Computed values

compound	system	theory	remark	ΔEB(Zn 2p3/2) relative to the substrate line [eV]
fluorinated wurtzite ZnO(10-10), with 11.9 F per nm²	surface Zn atom (bonded to 3 F and O; 1.4 Å below the surface's top heavy atom; one of 4 alike)	HSE06 ΔSCF on r²SCAN+rVV10 geometries	its lab check passed, but had no case like this; the surface is metastable, as it has a lower form	0.85